First-principles data

At the r2SCAN+rVV10 level, an O atom (bonded to Ru, and to Si of the surface; one of 4 alike) of intact adsorbed RuO4 on clean Si-Co-Si trilayer-terminated CoSi2(111) (θ = 0.91 nm⁻²) (remark: partly dissociated, with a bond stretched by over 18%; may be in another magnetic state; at best metastable, as a reacted form is lower; a bond of the surface opens) shows a bond length O-Ru of 1.97 Å, a bond length O-Si (to the surface) of 1.63 Å and a height above the adsorbate-free surface's top heavy atom of 1.5 Å.